Calculated properties

ordered SnSe₀.₂₅S₀.₂₅Te₀.₅ (Pm) | DFT-PBEsol | bulk modulus 33 GPa
ordered V₂Al₀.₅Ga₂.₅ (P1) | PET-MAD-S 1.6 (machine-learned potential) | bulk modulus 123 GPa
AlGa3PAs2Sb (P1) | PET-OMat-S (machine-learned potential) | bulk modulus 60 GPa
Pt3PdCo2Si6 (Pmm2) | PET-OMat-S (machine-learned potential) | bulk modulus 180 GPa
Y5ScAl4 (P4/mmm) | DFT-PBEsol | bulk modulus 62 GPa
Al₅Co₄Ir (Cmmm) | DFT-PBEsol | bulk modulus 203 GPa
MoNb₆ (C2/m) | PET-OMAD-S (machine-learned potential) | bulk modulus 161 GPa
Ba₂SiTe₄ (Ama2) | PET-OMat-S (machine-learned potential) | bulk modulus 19 GPa